Computed values

With DFT-r2SCAN, we obtain for Zr5Zn3 (space group Cmmm) an absorption cross section per particle volume (C_abs/V) for a small sphere immersed in water, 400 to 700 nm of 16 μm²/μm³ and an absorption cross section per particle volume (C_abs/V) for a small sphere immersed in water, 700 to 1350 nm of 4.2 μm²/μm³.
Calculations on ScMgRu4Ga2 (space group P4/mmm) with DFT-r2SCAN yield an absorption cross section per particle volume (C_abs/V) for a small sphere immersed in water, 400 to 700 nm of 20 μm²/μm³ and an absorption cross section per particle volume (C_abs/V) for a small sphere immersed in water, 700 to 1350 nm of 5.8 μm²/μm³.
With DFT-r2SCAN, we obtain for tetragonal Sc2Ir5ZnB2 (space group P4/mbm) an absorption cross section per particle volume (C_abs/V) for a small sphere immersed in water, 400 to 700 nm of 11 μm²/μm³ and an absorption cross section per particle volume (C_abs/V) for a small sphere immersed in water, 700 to 1350 nm of 4.4 μm²/μm³.
With DFT-r2SCAN, we obtain for tetragonal Ca2Au4Ga3Sn (space group P-4m2) an absorption cross section per particle volume (C_abs/V) for a small sphere immersed in water, 400 to 700 nm of 24 μm²/μm³ and an absorption cross section per particle volume (C_abs/V) for a small sphere immersed in water, 700 to 1350 nm of 4.1 μm²/μm³.
Calculations on orthorhombic Sc5MoRu6 (space group Immm) with DFT-r2SCAN yield an absorption cross section per particle volume (C_abs/V) for a small sphere immersed in water, 400 to 700 nm of 11 μm²/μm³ and an absorption cross section per particle volume (C_abs/V) for a small sphere immersed in water, 700 to 1350 nm of 5.5 μm²/μm³.
Calculations on rhombohedral Y2PtTe (space group R-3m) with r2SCAN+rVV10 yield an absorption cross section per particle volume (C_abs/V) for a small sphere immersed in water, 400 to 700 nm of 15 μm²/μm³ and an absorption cross section per particle volume (C_abs/V) for a small sphere immersed in water, 700 to 1350 nm of 10 μm²/μm³.
Calculations on tetragonal CaIr4B4 (space group P4_2/n) with DFT-r2SCAN yield an absorption cross section per particle volume (C_abs/V) for a small sphere immersed in water, 400 to 700 nm of 11 μm²/μm³ and an absorption cross section per particle volume (C_abs/V) for a small sphere immersed in water, 700 to 1350 nm of 4.7 μm²/μm³.
Calculations on HfPdAg (space group Cmcm) with DFT-r2SCAN yield an absorption cross section per particle volume (C_abs/V) for a small sphere immersed in water, 400 to 700 nm of 13 μm²/μm³ and an absorption cross section per particle volume (C_abs/V) for a small sphere immersed in water, 700 to 1350 nm of 7.4 μm²/μm³.